First-principles data

According to r²SCAN, 2D NbOI2 (monolayer, NbOI2 prototype) (at +2% strain along the halogen-bridged axis with the other axis held, in a form with the cell's two metals shifted opposite ways, on the polar form's lattice) (remark: not checked against measurements) has an energy relative to the polar form of 4.97 meV per 8-atom cell.